{"compound": "β-Si3N4(0001) with 6.0 NH2 and 6.0 NH per nm²", "system": "reaction N-SiH2(NH2)* + NH3 → N-SiH(NH2)2* + H2 (co-reactant's ligand exchange; following N-H* + SiH2(NEt2)2 → N-SiH2(NEt2)* + HNEt2 and then N-SiH2(NEt2)* + NH3 → N-SiH2(NH2)* + HNEt2; the grafted Si is bonded to one NH of the surface), 1.50 nm² cell", "method": "HSE06-D3(BJ)//r2SCAN+rVV10 with a ωB97M-V cluster correction", "remark": "r2SCAN+rVV10 missed its lab check on barriers", "activation energy Ea measured from the adsorbed state [eV]": 1.55, "TS energy relative to isolated reactants [eV]": 1.15, "activation barrier for the reverse reaction, starting from the adsorbed products [eV]": 1.70}
{"compound": "hydroxylated rutile SnO2(110) with 4.7 on-top OH and 4.7 bridging OH per square nanometre", "system": "reaction O-H* + SnEt4 → O-SnEt3* + C2H6 (first ligand exchange), 1.29 nm² simulation cell", "method": "r2SCAN+rVV10", "remark": "this method missed its lab check on barriers; other bonds change too; sensitive to the slab's thickness", "Ea from the adsorbed state [eV]": 1.10, "ETS relative to separated reactants [eV]": 0.38, "Ea,rev (from adsorbed products) [eV]": 1.90, "overall energy barrier including desorption (largest rise from any state to a later one) [eV]": 1.10}
{"compound": "hydroxylated α-cristobalite SiO2(101) (single silanols, 4.9 OH/nm²)", "system": "reaction Zn-O-H* + AlMe3 → Zn-O-AlMe2* + CH4 (next cycle's ligand exchange; following O-H* + ZnMe2 → O-ZnMe* + CH4 and then O-ZnMe* + H2O → O-Zn(OH)* + CH4; the grafted Zn is bonded to one O and one OH of the surface), computational cell spanning 1.63 nm^2", "method": "HSE06-D3(BJ)//r2SCAN+rVV10 with a CCSD(T) cluster correction", "remark": "r2SCAN+rVV10 missed its lab check on barriers", "activation energy Ea measured from the adsorbed state [eV]": 1.35, "TS energy relative to isolated reactants [eV]": -0.61, "activation barrier for the reverse reaction, starting from the adsorbed products [eV]": 1.49}
{"compound": "otherwise clean InAs(110) surface", "system": "reaction PH2* → PH* + H* (decomposition of an adsorbed fragment; the group's H moves to a surface As atom that is three or more bonds from its site) at two bonded surface atoms (In-PH2 and As-H), 1.57 nm² simulation cell", "method": "RPBE//r2SCAN+rVV10", "remark": "r2SCAN+rVV10 missed its lab check on barriers; the surface rearranged as it relaxed", "activation energy [eV]": 1.53, "reverse barrier [eV]": 0.36}
{"compound": "clean GaN(10-10) surface with one substitutional scandium atom at the nearest like top-layer site not directly bonded to the reacting site", "system": "reaction Ga(CH3)3(g) → Ga(CH3)2* + CH3* (dissociative adsorption; Ga(CH3)2 goes to the N atom and CH3 to the Ga atom) at two bonded surface atoms (bare Ga and bare N), 1.32 nm² simulation cell", "method": "rev-vdW-DF2//r2SCAN+rVV10", "remark": "r2SCAN+rVV10 missed its lab check on barriers", "Ea from the adsorbed state [eV]": 0.07, "ETS relative to separated reactants [eV]": -1.63, "reverse barrier [eV]": 0.64}
{"compound": "amorphous phase of InGaZnO4", "system": "reaction In-O + H2 → In-H + H-O of one molecule with one In-O bond, via the lowest-energy TS located among the bonds studied", "method": "rev-vdW-DF2 on r2SCAN+rVV10 geometries", "remark": "barely checked against measurements; a learned potential made the glass; probably about 0.2 eV too low, to judge by coupled cluster on molecules; the search is unsure in glasses with a metal; reducing the cations instead may be far more favourable", "activation barrier ΔE‡ referenced to the molecule's most stable precursor state at the bond [eV]": 0.18}
{"compound": "β-ZrF4(100) slab with one ZrF4 unit added", "system": "ligand transfer F* + CCl4 → Cl* + CFCl3, which hands Cl to the added Zr atom (originally bonded to 6 F), in-plane supercell area: 1.54 nm2", "method": "RPBE//r2SCAN+rVV10", "remark": "r2SCAN+rVV10 missed its lab check on barriers; the saddle may be that of another motion", "Ea from the adsorbed state [eV]": 0.58, "transition state energy with respect to the separated reactants [eV]": 0.92, "reverse activation barrier relative to the adsorbed products [eV]": 0.22, "overall barrier including desorption (largest rise from any state to a later one) [eV]": 0.92}
{"compound": "H-covered Si(111) with one adatom bound to each topmost Si", "system": "etch step (*Si)3SiH + NF2(g) → (*Si)3Si• + NHF2(g) (NF2• taking H), lateral cell size: 1.15 nm²", "method": "RPBE//r2SCAN+rVV10", "remark": "r2SCAN+rVV10 missed its lab check on barriers; semilocal DFT tends to lower or remove radicals' barriers", "Ea (from the adsorbed state) [eV]": 0.43, "TS energy relative to isolated reactants [eV]": 0.50, "Ea,rev (from adsorbed products) [eV]": 0.29, "overall energy barrier (largest increase from any state to a subsequent one, including desorption) [eV]": 0.50}
{"compound": "F-terminated Si0.5Ge0.5(100)-(2×1) with one F per dimer atom", "system": "etch step F2(g) → F (on a further Ge and a further Si) + F (on the site's neighbour Si), with the surface's Ge-Si parted (the first reaction of F2 near the Ge-Si dimer bond of (*Ge)(*Si)(*SiF)GeF), at a site with one Ge that starts bonded to F at 1.75, Si at 2.40, Si at 2.47 and Ge at 2.44 Å, 1.22 nm² cell", "method": "rev-vdW-DF2//r2SCAN+rVV10", "remark": "r2SCAN+rVV10 missed its lab check on barriers; another bond may react more easily; one random arrangement of the alloy; the saddle may be that of another motion", "Ea (from the adsorbed state) [eV]": 0.04, "TS energy relative to isolated reactants [eV]": -0.11, "reverse barrier [eV]": 6.29, "largest energy rise from any state to a later one on the reaction profile (overall barrier) [eV]": 0.04}
{"compound": "amorphous La2Si2O7", "system": "reaction La-O + NH3 → La-NH2 + H-O of one molecule with one La-O bond, at one 2.43 Å bond picked as typical, with the attacked La bonded to 8 O, and the leaving O to 1 Si and 2 La at angles of 108° and 157° to the bond", "method": "r2SCAN on r2SCAN+rVV10 geometries", "remark": "barely checked against measurements; a learned potential made the glass; other bonds change too; probably about 0.2 eV too low, to judge by coupled cluster on molecules; the search is unsure in glasses with a metal; a higher saddle may lie on the way", "activation barrier ΔE‡ referenced to the molecule's most stable precursor state at the bond [eV]": 0.43}
{"compound": "chlorinated α-Al2O3(0001), with 5.1 terminal Cl and 5.1 bridging OH per nm²", "system": "reaction O-H* + ZrCl4 → O-ZrCl3* + HCl (first ligand exchange), 1.37 nm² cell", "method": "rev-vdW-DF2//r2SCAN+rVV10", "remark": "r2SCAN+rVV10 missed its lab check on barriers", "activation energy Ea measured from the adsorbed state [eV]": 1.91, "TS energy relative to isolated reactants [eV]": 1.58, "reverse barrier from an intermediate [eV]": 0.29}
{"compound": "β-PbF2 (111) facet", "system": "ligand transfer F* + SiHCl(CH3)2 → Cl* + SiHF(CH3)2, which hands Cl to a top Pb atom (originally bonded to 7 F), in-plane supercell area: 1.35 nm2", "method": "ωB97M-V//r2SCAN+rVV10", "remark": "r2SCAN+rVV10 missed its lab check on barriers", "Ea from the adsorbed state [eV]": 0.49, "transition state energy with respect to the separated reactants [eV]": -0.01}